First-principles data

Q: What does GGA-PBEsol give for La3CdO4 [No. 166] (constrained to the Cm3CdO4 lattice) (remark: doubtful)?
A: The density of states within about 0.4 eV of the Fermi level is 0.324 states/eV per atom.